Formula  Symmetry  Functional  Result
Hf4PtCo  P4/mmm  r2SCAN+SOC  net spin moment 0.14 μB per atom
Ga3ZnN4  P-43m, No. 215  DFT (PBEsol)  formation energy -0.28 eV atom⁻¹